Ca3Cu7MgZn (R-3m) by MS-PBEl -> electronic density of states near the Fermi level (within about 0.4 eV) 0.468 states/eV per atom
BaCu2Si (Pmmn), neutral Cu interstitial, 32-atom cell by GGA-PBEsol -> electronic density of states near the Fermi level (within about 0.4 eV) 0.455 states/eV per atom
Cu2 Ni3 Ru2 (R3m), substitutional Ag on the Cu site (next to 6 Cu and 6 Ni), Ag doping level: 25% by r2SCAN+rVV10 -> electronic density of states near the Fermi level (within about 0.4 eV) 1.025 states/eV per atom, spin polarization around the Fermi energy -37.60 %, largest atomic spin magnetic moment 0.755 Bohr magnetons
SnSiC2 (R3m), Al substituting for Sn, 1 in 7 by GGA-PBEsol -> electronic density of states near the Fermi level (within about 0.4 eV) 0.125 states/eV per atom
Al3 Au2 Hf2 Ir1 Zr1 (Amm2), neutral Hf antisite on the Al site (site 2 of 2), supercell of 36 atoms by OFR2 -> electronic density of states near the Fermi level (within about 0.4 eV) 0.495 states/eV per atom
Ba1 In1 Sr1 Zn6 (P3m1) by r²SCAN -> electronic density of states near the Fermi level (within about 0.4 eV) 0.455 states/eV per atom
Hf6PdCu (C2/m) by HSE -> electronic density of states near the Fermi level (within about 0.4 eV) 0.727 states/eV per atom
Ge3 Mn1 Ru4 (I4/mmm), substitutional Sb on the Ge site (14-fold site), 1 of 12 replaced by GGA-PBEsol -> electronic density of states near the Fermi level (within about 0.4 eV) 0.475 states/eV per atom, net spin magnetic moment per cell 0.053 Bohr magnetons, largest atomic spin magnetic moment 3.188 Bohr magnetons
NbW3S6Te2 (Cm), neutral S vacancy (site 3 of 6), 24-atom cell by r²SCAN (remark: doubtful: the average over energy may be far from the value at the Fermi level itself, and can even change the other way) -> electronic density of states near the Fermi level (within about 0.4 eV) 0.160 states/eV per atom
Ir2 Si2 Ta1 Zr1 (P2₁/m), substitutional Al on the Si site (9-fold site), 1 of 8 replaced by HSE -> electronic density of states near the Fermi level (within about 0.4 eV) 0.371 states/eV per atom
FeIr3 (Pm-3m), Pt substituting for Ir, 16.7% Pt by OFR2 (remark: doubtful) -> electronic density of states near the Fermi level (within about 0.4 eV) 0.993 states/eV per atom, largest atomic spin magnetic moment 2.973 Bohr magnetons
V4MnAl (P4/mmm) by GGA-PBEsol -> electronic density of states near the Fermi level (within about 0.4 eV) 1.129 states/eV per atom